- wurtzite gallium nitride, iron interstitial defect (Fe(i)), charge +1, spin 3/2, about C3v symmetry, nucleus: Ga with 4 N at 1.92 to 2.01 Å and 1 Fe at 2.53 Å, 2.53 Å from the atom with the most spin, mean of 3 alike: HSE06 hybrid DFT (remark: the isotropic part lacks core polarization) A_iso(⁶⁹Ga) -2.94 MHz, dipolar hyperfine coupling T(⁶⁹Ga) (A∥ = A_iso + 2T) -0.62 MHz